silicon nitride wet-etch step in which aqueous HF with acetic acid breaks the Si-N bond of the model cluster Si(NH2)2(OH)-NHSiH3, 1 M pre-complexed etchant, +3 explicit H2O, associative route by r²SCAN-D4/SMD//B3LYP-D4 (remark: this method missed its lab check; probably overstates the barrier, as another protonated group would leave first; a lower path may exist; ωB97M-V's Si-N barriers are far below those from measured etch rates) => Gibbs energy barrier at 25 °C (largest rise from the reactants or any minimum reached first, even off the path) 51.4 kJ/mol, log10 of the Eyring rate per bond in s⁻¹ (25 °C, 1 mol/L of preassociated etchant) 3.8
low-density amorphous InGaZnO4 (4.75 g/cm³), O atom (bonded to 2 Ga and 1 Zn; 1.81 Å from the defect) at interstitial H (charge +1; as a hydroxyl; nearest metals Zn at 2.4 Å, Ga at 2.5 Å, Ga at 2.6 Å, In at 2.8 Å and In at 3.0 Å) by LAK on r²SCAN geometries (remark: such values missed their lab check; a learned potential made the glass; includes a lasting rearrangement of the glass) => quadrupole coupling C_Q of ¹⁷O 4.30 MHz
S in place of one Mo atom 4.1 Å below the Si-terminated Mo3Si(110) surface by RPBE on rescaled rev-vdW-DF2 geometries (remark: the same calculation in rev-vdW-DF2 missed its lab check on pure metals) => substitution energy (S taken from gaseous H2S minus H2, Mo returned to solid Mo) 2.18 eV
the 180° domain wall on (100) in polar orthorhombic (Pca21) HfO2, with the tetragonal pattern reversed and the polar layers in register, at -2% biaxial strain across the polar axis by r²SCAN+rVV10 => mean bond length of Hf (inside a domain) 2.125 Å, mean bond length of Hf (at the wall) 2.135 Å, mean bond length of Hf (at the moving wall's transition state) 2.126 Å
W in place of one Ir atom in the top plane of the Ir(111) surface by BEEF-vdW on rescaled rev-vdW-DF2 geometries (remark: the same calculation in rev-vdW-DF2 missed its lab check on pure metals) => substitution energy (W taken from solid W, Ir returned to solid Ir) -0.67 eV, segregation energy (from the like site 4.4 Å deep, negative if this site is favored) 0.57 eV
SiHCl3 adsorbed on bare bixbyite Y2O3(111), coverage 0.52 per nm², intact by RPBE-D3//r²SCAN+rVV10 (remark: not checked against measurements; at best metastable, as a reacted form is lower in r2SCAN+rVV10) => adsorption energy (negative if bound) -1.30 eV
gaseous Ge(OH)(dmamp), name: (1-dimethylamino-2-methyl-2-propoxo)(hydroxo)germanium by B2GP-PLYP-D3(BJ)//ωB97X-D3(BJ) (remark: not checked against measurements; the ion is at best metastable; a dipole-bound anion wouldn't show in this basis) => adiabatic electron affinity (the anion is rearranged) -0.40 eV
clean m-ZrO2(-111), ligand transfer O* + CCl4 → O-CCl3* + Cl*, which hands Cl to a top Zr atom (originally bonded to 6 O), surface area of 1.33 nm² per cell by rev-vdW-DF2//r²SCAN+rVV10 (remark: not checked against measurements; the barrier may be largely the molecule's release from another site; the ligand ends on another atom; the saddle may be that of another motion) => activation barrier (from the adsorbed state) 1.48 eV, transition-state energy (relative to the separated reactants) 0.83 eV, reverse barrier 3.68 eV, overall barrier (largest rise from any state to a later one) 1.48 eV
gaseous AsOF, name: fluorooxoarsenic by ωB97M-V without VV10//ωB97X-D3(BJ) => dipole moment 3.15 D
α-PbO2-type TiO2 with 1 In for Ti and 1 Sb for Ti in 8 formula units, lowest arrangement found, stress-free by HSE06 on r²SCAN+rVV10 geometries (remark: the same calculation in r2SCAN+rVV10 missed its lab check; these methods wrongly put other TiO2 phases below rutile; the α-PbO2-type cell's phonons weren't tested) => energy relative to the rutile phase -15.3 meV per formula unit
IrSi deposition on the Si-terminated (011) face of IrSi (indexed with b < a < c) by thermal ALD with successive exposures to Ir(CH2CHCH2)(CO)3 and SiH3Cl, doses: 10 Pa for 2 s then 100 Pa for 10 s, with 5 s purges by a mean-field microkinetic model on rev-vdW-DF2 (worse than guessing on published processes) (remark: this model missed its lab check; growth from the precursor alone may be false; the model has no sink for the precursor's carbon, so any that stays limits growth; some by-products' volatility is assumed; no growth of IrSi, with solid SiO2 favoured; that may be false, as this functional puts deposition too far uphill; not yet steady) => net Ir growth per cycle (100 °C) 0.00 atoms/nm², net Si growth per cycle (100 °C) 0.024 atoms/nm²
a-In-Zn-O (cation ratio In:Zn = 1:3), Zn atom (bonded to 4 O at 1.99 to 2.01 Å), pristine, quenched model 2 by HSE06 on r²SCAN geometries (remark: such values missed their lab check; a learned potential made the glass) => quadrupole coupling C_Q of ⁶⁷Zn -12.9 MHz
Rh (No. 225), diffusion of the Pt_Rh-V_Rh complex, path: the lowest for long-range travel by DFT-r2SCAN => migration barrier 1.89 eV
Mo3Al8 (No. 12), antisite Mo on the Al sublattice, Al sublattice 4i, first neighbor Mo, first-neighbor distance 2.55 Å, cell choice β = 101° by r²SCAN + dilute-defect thermodynamics (remark: not checked against measurements) => effective formation energy at low temperature (stoichiometric crystal) 2.23 eV
O vacancy–NH complex near the amorphous SiO2/amorphous InGaZnO4 interface (model 2), depth in a-SiO2 = 0.4 Å, relative to interface 1 by DFT-r2SCAN (remark: one site in one model; includes a wider rearrangement of the stack; not checked against measurements) => passivation reaction energy (negative if exothermic) exchanging atoms with N2 molecules and H2 molecules (Fermi level at mid-gap of amorphous InGaZnO4) -1.54 eV, passivation reaction energy (negative if exothermic) from NH3, releasing H2 (Fermi level at mid-gap of amorphous InGaZnO4) -0.55 eV
gas-phase protolysis Cu(acac)2 + CH3OH → Cu(CH3O)(acac) + Hacac, Hacac: acetylacetone (enol), acac: acetylacetonate by ωB97X-D3(BJ) => Cu-O distance (new bond in the first product) 1.77 Å, Cu-O Mayer bond order (new bond in the first product) 0.97, Hirshfeld charge on the Cu in the first product 0.64 e, H-O distance (new bond in the second product) 1.01 Å, H-O Mayer bond order (new bond in the second product) 0.86
transition state for the gas-phase abstraction reaction MoO2Br2 + CH3 → MoO2Br + CH3Br, on the doublet potential energy surface by ωB97X-D3(BJ) => Mo-Br distance (breaking bond) 2.39 Å, Mo-Br Mayer bond order (breaking bond) 0.98, C-Br distance (forming bond) 2.43 Å, C-Br Mayer bond order (forming bond) 0.38
the reaction Mo((CH3)3CN)2(HN(CH3)2)N* → Mo((CH3)3CN)2N* + HN(CH3)2* on Mo/N-terminated β-Mo2N(001) by harmonic transition-state theory on RPBE//rev-vdW-DF2 (remark: the program warned about an electronic state) => log10 of the forward rate constant in s⁻¹ (200 °C) 8.1, log10 of the forward rate constant in s⁻¹ (300 °C) 8.8, log10 of the forward rate constant in s⁻¹ (400 °C) 9.3, log10 of the backward rate constant in s⁻¹ (300 °C, per site at unit coverages) 1.4
bare TiN(100) surface, reaction [C4H9S]* + ZrCl4 → Cl* + [C4H9S]ZrCl3* at a full inhibitor layer of butanethiol (bound by BuSH → C4H9S* + ½ H2; 5.6 per nm²), less one molecule per cell,, 1.78 nm² slab cell, gas phase at 10 Pa by transition-state theory on r²SCAN+rVV10 (remark: not checked against measurements; from a constrained structure, not a true saddle; in the adsorbed product the ligand only bridges to the surface; other bonds change too; the reference layer relaxed to a lower form; with estimated vibrations) => log10 of the reverse rate constant in s⁻¹ (250 °C) -5.3
α-AlF3(11-20), reaction Al* + 3 F* + 3 SiCl4(g) → Al vacancy + AlCl3(g) + 3 SiFCl3(g) at a top Al atom (originally bonded to 5 F), 1.39 nm² cell by HSE06-D3(BJ)//r²SCAN+rVV10 (remark: r2SCAN+rVV10 missed its lab check on which materials etch) => overall reaction energy per atom removed 3.07 eV
wurtzite GaN (P63mc), interstitial Li, charge +1, atom: N with 1 Li at 1.95 Å and 4 Ga at 1.97 to 2.01 Å, 1.9 Å from the defect by r²SCAN ΔSCF (remark: such values missed their lab check) => core-level N 1s binding-energy shift (relative to the perfect crystal) 0.57 eV, initial-state part of the N 1s shift (relative to the perfect crystal) 0.62 eV, final-state (screening) part of the N 1s shift (relative to the perfect crystal) -0.05 eV
β-Si3N4(0001) with 6.0 NH2 and 6.0 NH per nm², band of the scissor of NH2 bonded to Si (mixed with the antisymmetric deformation of CH3 bonded to N; one mode per cell) at the reacting site after the step N-H* + SiMe2(NMe2)2 → N-SiMe(NMe2)2* + CH4, 1.5 nm² cell by DFT-PBEsol (remark: not checked against measurements; the product may have lower forms) => infrared intensity (per cell, field normal to the surface) 0.0 km/mol
diamond cubic Si (No. 227), complex formed by a Li interstitial and a substitutional Zn impurity, charge -1, atom: Zn with 4 Si at 2.30 to 2.40 Å and 1 Li at 2.33 Å, part of the defect by r²SCAN ΔSCF (remark: such values missed their lab check, which had only other elements; one k-point can split like atoms by about 0.3 eV) => core-level Zn 2p binding-energy shift (relative to Zn on Si's site at charge -2) 0.58 eV, initial-state part of the Zn 2p shift (relative to Zn on Si's site at charge -2) 0.53 eV, final-state (screening) part of the Zn 2p shift (relative to Zn on Si's site at charge -2) 0.05 eV
ordered In0.125Al0.875N (No. 8), B substitutional on Al, ordered alloy, 4b site with 4 N nearest neighbors at an average distance of 1.89 Å, chemical potentials set to those of the pure elements by DFT-HSE06 (remark: not checked against measurements) => formation energy with Fermi level in mid gap 2.49 eV, most stable charge with Fermi level in mid gap 0.00 e, formation energy with Fermi level at valence band top (charge +1) 1.66 eV, formation energy with Fermi level at valence band top (charge 0) 2.49 eV
ferroelectric Pca2_1 Hf0.5Zr0.5O2(001) film sandwiched between W(110) electrodes under short-circuit conditions, 6 cation layers thick, ordered alloy, bcc W strained to match the film, abrupt interfaces, single domain, polarization referenced to cubic fluorite by r²SCAN+rVV10 (remark: this method missed its lab check; the film is so thin that its interfaces distort its middle; includes any change in the interface's bonding) => change in the electron barrier on polarization switching (pointing away from the electrode minus toward it) -0.25 eV, change in the electron barrier on polarization switching (pointing away from the electrode minus toward it, scaled to a thick film) -0.23 eV, effective screening length -0.018 Å
W(110) (clean surface), reaction Hf(NMe2)4 → C8H23HfN4* + H* (by C-H scission; Hf(NMe2)4 = tetrakis(dimethylamido)hafnium) at a full inhibitor layer of ethanol (bound by EtOH → C2H5O* + ½ H2; 6.7 per nm²), 1.48 nm² slab cell, gas phase at 10 Pa by transition-state theory on rev-vdW-DF2//r²SCAN+rVV10 (remark: not checked against measurements; an unconfirmed saddle; the inhibitors move aside, over an unknown barrier; with estimated vibrations) => Arrhenius activation energy of the reaction from the adsorbed state (250 °C) 2.17 eV, log10 of the rate constant of the reaction from the adsorbed state in s⁻¹ (250 °C) -12.4, log10 of the reaction probability per collision (250 °C) -26.7
dissociation step *CHCHC(O)CHCCHC → *CCHCCHCO + *C2H2 on the (111) facet of Ni by rev-vdW-DF2 (remark: not checked against measurements) => reaction energy (each species adsorbed separately) -0.36 eV
polar orthorhombic (Pca21) HfO2 with Ta on 12.5% of the cation sites and N on 6.25% of the anion sites, stress-free, one quasi-random Hf28Ta4O60N4 cell by DFT-PBEsol => mean static permittivity (at fixed strain) 24.0, static permittivity along the long axis a (at fixed strain) 21.5, static permittivity along b (at fixed strain) 25.8, static permittivity along the polar axis c (at fixed strain) 24.6
O-vacancy defect in a-In-Ga-Zn-O of metal composition In:Ga:Zn = 3:1:2 (atomic), number of atoms: 168, sample index: 6, Fermi level: CBM, reference: ½O2 by DFT-r2SCAN (remark: a learned potential made the glass; not checked against measurements; corrected for the glass's own relaxation; a lower path may be missing) => lowest formation energy plus long-range migration barrier (charge +2) 2.99 eV
Mo (No. 229), O–vacancy complex, O coordinated by 5 Mo, vacancy formation energy included, O referenced to gas-phase O2 by RPBE on rescaled r²SCAN geometries (remark: not checked against measurements) => solution energy (without zero-point energy) 0.48 eV, solution energy (with zero-point energy from r2SCAN) 0.51 eV
WN (No. 221), F interstitial, minimum-energy configuration, F_N plus kicked-out N, F coordination 4 W + 1 N, off-lattice host N, μ_F from HF (reactant) and H2 (product) by DFT-r2SCAN (remark: not checked against measurements; the lowest interstitial has a host atom off its site, which may take a high barrier to reach; in the undisturbed crystal it would dissolve less, bind to vacancies much more strongly and perhaps move faster) => solution energy (without zero-point energy) 1.62 eV, solution energy (with zero-point energy) 1.57 eV
the gas-phase dissociative electron attachment e⁻ + HCHO → CH2⁻ + O by CCSD(T)//ωB97X-D3(BJ) (remark: not checked against measurements) => thermochemical threshold energy at 0 K 6.98 eV